DFT results

With B2GP-PLYP-D3(BJ)//ωB97X-D3(BJ), we obtain for the gas-phase ion-pair formation e⁻ + iPrCp → C5H4⁻ (SMILES [C]1C=CC=C1) + iPr⁺ + e⁻ (parent molecule: isopropylcyclopentadienyl radical) (remark: not checked against measurements) a thermochemical threshold energy at 0 K of 9.87 eV.
Calculations on an O atom (bonded to 3 In; 2.93 Å from the defect) at an O vacancy (charge +2; the missing O was bonded to 2 In and 1 Ga; nearest metals Ga at 1.8 Å, In at 2.5 Å, In at 2.6 Å, In at 2.9 Å and In at 3.4 Å) in amorphous In-Ga oxide (In:Ga = 2:1) with r2SCAN (remark: such values missed their lab check; a learned potential made the glass; includes a lasting rearrangement of the glass) yield a quadrupole coupling C_Q of ¹⁷O of -4.26 MHz and a field-gradient asymmetry η of 0.86.
With PBE0-D3(BJ)//ωB97X-D3(BJ), we obtain for dissociative electron attachment to gas-phase RuClBr$_3$ yielding RuBr$_3$⁻ + Cl (remark: not checked against measurements) a thermochemical threshold energy at 0 K of -1.13 eV.
With rev-vdW-DF2//r²SCAN+rVV10, we obtain for the reaction O-H* + Hf(OiPr)4 → O-Hf(OiPr)3* + iPrOH (first ligand exchange) on hydroxylated monoclinic HfO$_2$($\bar{1}$11) with 2.3 terminal and 2.3 bridging OH/nm² (1.31 nm² slab cell) (remark: not checked against measurements) an adsorption energy before reaction (negative if bound) of -3.37 eV, a reaction energy (from the separated reactants to the separated products) of -2.68 eV, a reaction energy (from the separated reactants to the adsorbed products, before desorption) of -2.84 eV and a desorption energy of the gaseous product of 0.16 eV.
With transition-state theory on rev-vdW-DF2//r²SCAN+rVV10, we obtain for the reaction HfCp2Me2 → Hf(C5H5)2Me* + Me* (with one of the surface's OH pulled off it and onto the Hf in the product's settled form, so that the unit has no bond to the surface; HfCp2Me2 = bis(cyclopentadienyl)dimethylhafnium) on Cu2O(100) with 5.6 bridging OH per nm² (a model of copper's native oxide) (1.43 nm² cell, gas at 10 Pa) (remark: this method missed its lab check on sticking probabilities; with estimated vibrations) a log10 of the rate constant of the reaction from the adsorbed state in s⁻¹ (250 °C) of 1.4.
Calculations on the Nb(OH)₂⁻ + O dissociation channel of electron attachment to an isolated NbO(OH)₂ molecule with r²SCAN-D4//ωB97X-D3(BJ) (remark: not checked against measurements) yield a thermochemical threshold energy at 0 K of 7.20 eV.
Calculations on a Ga atom (in C2H6Ga; bonded to 2 C, and to 2 Ni of the surface) of reacted GaMe3 (split into C2H6Ga (on Ni) and CH3 (on Al and Ni)) on NiAl(110) (clean surface) (surface concentration Γ = 1.08 nm⁻²) with RPBE ΔSCF on r²SCAN+rVV10 geometries (remark: not checked against measurements; other products may be lower) yield a core-level Ga 2p3/2 binding-energy shift (relative to Ga bonded to 3 C in gaseous GaMe3, after adding the adsorbate-free surface's work function) of -2.24 eV.
With r2SCAN, we obtain for an In atom (bonded to 5 O; to 4 O without the defect; 3.47 Å from the defect) at an O vacancy (charge +2; the missing O was bonded to 1 Ga and 2 Zn; nearest metals Zn at 2.4 Å, Ga at 2.5 Å, Zn at 2.7 Å, Zn at 3.0 Å and Zn at 3.4 Å) in amorphous phase of In-Ga-Zn-O with 5:1:3 cation stoichiometry (remark: not checked against measurements; a learned potential made the glass; includes a lasting rearrangement of the glass; without the cell's charged background, about 0.2 eV higher per unit of positive charge; with the core hole its sign may differ) an initial-state In 1s binding-energy shift (relative to its element's mean in the defect-free film) of 0.16 eV and an initial-state In 1s binding-energy shift (relative to the same atom without the defect) of -0.16 eV.
Calculations on N-N bond scission in adsorbed N$_2$ to give 2 N* on Ir(111) with RPBE//rev-vdW-DF2 yield an activation barrier from the adsorbed reactant of 2.76 eV and an energy of the transition state relative to the gas-phase reactant of 2.59 eV.
With r²SCAN+rVV10, we obtain for a 4-atom Cu cluster on Pt(111) (lowest heaped or upright form) (remark: the program warned about an electronic state) a shortest Cu-Cu distance within the cluster of 2.36 Å, a shortest distance to a surface Pt atom of 2.53 Å, a net Bader charge on the cluster of 0.84 e, a net Hirshfeld spin moment on the cluster of 0.0 μB and an adhesion energy against the free cluster frozen in this shape (positive if bound) of 8.84 eV.
With ωB97M-V//ωB97X-D3(BJ), we obtain for bond cleavage in gaseous TaCl$_3$I⁻ yielding TaCl$_3$⁻ and a neutral I atom (remark: not checked against measurements; a ground state's spin is unsure) a dissociation energy at 0 K of 3.60 eV.
Calculations on the reaction Ru(chd)(CO)3 → C9H7O3Ru* + H* (by C-H scission; Ru(chd)(CO)3 = tricarbonyl(1,3-cyclohexadiene)ruthenium) at a full inhibitor layer of acetylacetone (enol) (bound by Hacac → C5H7O2* + ½ H2; 2.5 per nm²) on pristine Ru(0001) (at a gas pressure of 10 Pa, in a 1.57 nm² simulation cell) with transition-state theory on optB88-vdW//r²SCAN+rVV10 (remark: not checked against measurements; assumes that the H is carried off; the inhibitors move aside, over an unknown barrier; with estimated vibrations) yield a log10 of the net rate per site in s⁻¹, ignoring competing reactions (150 °C) of -8.7, a log10 of the net rate per site in s⁻¹, ignoring competing reactions (250 °C) of -7.8 and a log10 of the net rate per site in s⁻¹, ignoring competing reactions (350 °C) of -7.2.
Calculations on splitting of CH$_3$C(O)CHC(CH$_2$)O* into co-products CH$_3$C(CH)O* and CH$_2$CO* on the (111) face of copper with RPBE//rev-vdW-DF2 yield an activation barrier from the adsorbed reactant of 0.98 eV.
Calculations on the gas-phase dissociative ionization e⁻ + Ta(iPr)F4 → Ta(iPr)F3⁺ (rearranged) + F + 2 e⁻ with PBE0-D3(BJ)//ωB97X-D3(BJ) (remark: not checked against measurements) yield a thermochemical threshold energy at 0 K of 12.57 eV.
Calculations on a nearest-neighbor $\mathrm{Sn_{Si}}$–$\mathrm{V_{Si}}$ pair in diamond cubic Si (No. 227) (charge -1, spin 1/2, about C2h symmetry, nucleus: Sn with 6 Si at 2.81 to 2.84 Å, part of the defect, 2.84 Å from the atom with the most spin) with PBEsol on HSE06 geometries (remark: sensitive to the k-mesh; rough, as it's sensitive to the k-mesh; the isotropic part lacks core polarization) yield an isotropic ¹¹⁹Sn hyperfine coupling a of 125 MHz and an axial ¹¹⁹Sn hyperfine coupling b (A∥ = a + 2b) of -4.72 MHz.
Calculations on layered hexagonal (held flat) AlN with B on 8.33% of the cation sites (clamped to the wurtzite phase's (0001) plane at 0% biaxial strain, one quasi-random Al44B4N48 cell) with r²SCAN+rVV10 yield a mean Bader charge of Al of 2.52 e, a mean Bader charge of B of 2.31 e and a mean Bader charge of N of -2.50 e.